- Nb₅SrO₈ [P4/m, No. 83]: PBEsol+DMFT largest lasting moment of a d shell in the paramagnet 0.068 μB, largest instantaneous moment of a d shell 1.540 μB
- L12-ordered Pt₃Co: PBEsol+DMFT largest lasting moment of a d shell in the paramagnet 1.673 μB, largest instantaneous moment of a d shell 1.952 μB
- WTiO4 [I-4m2], F substituting for O (next to 2 Ti and 1 W), 25% F: PBEsol+DMFT largest lasting moment of a d shell in the paramagnet 0.115 μB, largest instantaneous moment of a d shell 1.292 μB
- WMoCl₆Br₂ [Imm2, No. 44]: PBEsol+DMFT largest lasting moment of a d shell in the paramagnet 1.347 μB, largest instantaneous moment of a d shell 2.025 μB
- FeCaC, thin (100)-oriented layer, ~12 Å thick, indexed on the ordered crystal's axes, outermost Ca replaced by Cd: PBEsol+DMFT largest lasting moment of a d shell in the paramagnet 0.308 μB, largest instantaneous moment of a d shell 1.770 μB, mass enhancement of the quasiparticles 1.252
- CoIr₃ [R-3m, No. 166]: PBEsol+DMFT largest lasting moment of a d shell in the paramagnet 0.683 μB, largest instantaneous moment of a d shell 1.608 μB, mass enhancement of the quasiparticles 1.517
- NiCoSi [Pnma, No. 62]: PBEsol+DMFT largest lasting moment of a d shell in the paramagnet 0.270 μB, largest instantaneous moment of a d shell 1.384 μB, mass enhancement of the quasiparticles 1.475
- NiCo₅Cr₂S₈ [I-4m2, No. 119]: PBEsol+DMFT largest lasting moment of a d shell in the paramagnet 0.516 μB, largest instantaneous moment of a d shell 1.929 μB, mass enhancement of the quasiparticles 1.601